Simulation summary

## cesium hexabromouranate(IV) (Fm-3m, cubic)
TM results
total magnetic moment per atom: 0.2 μ_B/atom

## Sc2MnCo3 (Cmmm, orthorhombic)
DFT (r2SCAN) results
total magnetic moment per atom: 0.8 μ_B/atom